DFT results

Task: estimate the r2SCAN result for tetragonal BaYMgO2(BO3) (P4bm).
Answer: ε_misfit on Si(001) (best match with symmetry retained) 1.8 %, smallest commensurate supercell area on Si(001) with at most 2% strain 30 Å², epitaxial strain on Si(001) (best simple symmetry-preserving lattice match) 1.8 % and misfit strain for the best simple lattice match to Si(001) 1.8 %